- delafossite CuGaO2 (R-3m): DFT-r2SCAN net spin moment 0.0 μB per atom